Ni on W's site beside a vacancy of S in free-standing monolayer 2H-WS2 | HSE06 (remark: a hybrid suits the metal reservoir poorly; not checked against measurements) | formation energy when neutral (from fcc Ni, bcc W and α-S): 5.94 eV
single-atom Ni adsorbate on the S face of unsupported Janus 2H MoSSe monolayer | rev-vdW-DF2 (remark: not checked against measurements) | neutral-state formation energy with face-centred cubic nickel as the reference phase: 1.38 eV
Te_S–V_S complex with the vacancy across the layer in free-standing monolayer 2H-MoS$_{2}$ | rev-vdW-DF2 (remark: a lower bound, as the guest's own compounds aren't counted; not checked against measurements) | defect formation energy in the neutral charge state, Mo-rich limit, elemental solid Te reference: 1.44 eV | defect formation energy in the neutral charge state, S-rich limit, elemental solid Te reference: 4.11 eV
(C_Se–V_Se) pair, both in one Se plane, in free-standing trigonal-prismatic (2H) monolayer MoSe$_{2}$ | r²SCAN+rVV10 (remark: not checked against measurements) | formation energy when neutral (from graphite and solid Se): 6.19 eV
Pb on W's site in free-standing monolayer 2H-WSe2 | r²SCAN+rVV10 (remark: a lower bound, as the guest's own compounds aren't counted; not checked against measurements) | energy of formation when neutral, tungsten-rich, taking lead from its fcc crystal: 5.20 eV | energy of formation when neutral, selenium-rich, taking lead from its fcc crystal: 3.58 eV
Hf on N's site in free-standing monolayer h-BN | HSE06 (remark: the same atoms are lower as another defect; depends on the cell's size; a lower bound, as the guest's own compounds aren't counted; not checked against measurements) | neutral defect formation energy under B-rich conditions, with μ_Hf referenced to hcp Hf: 7.97 eV | neutral defect formation energy under N-rich conditions, with μ_Hf referenced to hcp Hf: 10.64 eV
H interstitial within a freestanding 1T-HfSe$_{2}$ monolayer | rev-vdW-DF2 (remark: depends on the cell's size; the same atoms are lower as another defect; not checked against measurements) | ΔH$_{f}$(q = 0) vs H$_{2}$ gas: 1.06 eV
Re on Mo's site beside O on Te's site in free-standing monolayer 2H-MoTe$_{2}$ | rev-vdW-DF2 (remark: a lower bound, as the guest's own compounds aren't counted; not checked against measurements) | Mo-rich formation energy of the neutral defect, with Re and O chemical potentials set by hcp Re and gaseous O$_{2}$: -0.64 eV | Te-rich formation energy of the neutral defect, with Re and O chemical potentials set by hcp Re and gaseous O$_{2}$: -0.90 eV
Si replacing one Se atom in isolated 1L pentagonal PdSe$_{2}$ | rev-vdW-DF2 (remark: not checked against measurements) | formation energy when neutral (from diamond-structure Si and solid Se): 0.52 eV
F at the S site of monolayer SnS in its puckered, phosphorene-type phase (free-standing) | rev-vdW-DF2 (remark: a carrier spreads over the cell; its spin or shape changed in this method; not checked against measurements) | ΔH$_{f}$ of the neutral defect from F$_{2}$ gas and α-S: -1.48 eV
In_S in free-standing monolayer 1T-SnS$_{2}$ | HSE06 (remark: the same atoms are lower as another defect; a lower bound, as the guest's own compounds aren't counted; not checked against measurements) | defect formation energy in the neutral charge state, Sn-rich limit, elemental solid In reference: 1.42 eV | defect formation energy in the neutral charge state, S-rich limit, elemental solid In reference: 2.10 eV
CO at the S site of a free-standing CdI2-type (1T) HfS$_{2}$ monolayer | HSE06 (remark: the same atoms are lower as another defect; a lower bound, as the guest's own compounds aren't counted; not checked against measurements) | formation energy of the defect in its neutral state, Hf-rich, with C from graphite and O from O$_{2}$ gas: -0.91 eV | formation energy of the defect in its neutral state, S-rich, with C from graphite and O from O$_{2}$ gas: 1.75 eV
Si-for-Sn substitution in a freestanding monolayer of SnO | rev-vdW-DF2 (remark: the same atoms are lower as another defect; a lower bound, as the guest's own compounds aren't counted; not checked against measurements) | energy of formation when neutral, tin-rich, taking silicon from its diamond-structure crystal: -0.50 eV | energy of formation when neutral, oxygen-rich, taking silicon from its diamond-structure crystal: -3.13 eV
Al/arsenene (adatom on a free-standing β-phase monolayer) | HSE06 (remark: depends on the cell's size; not checked against measurements) | neutral-state formation energy with face-centred cubic aluminum as the reference phase: 1.99 eV